Computed values

Crystal & Symmetry & System & Theory & Calculated smallest direct gap [eV] \\
\hline
matlockite-type SrFI & - & - & GW (G0W0 from PBE) & 6.557 \\
ordered Cd$_{0.8}$Hg$_{0.2}$S & P3m1 & +1.6% uniaxial strain along [0001] & HSE06@PBE & 1.424 \\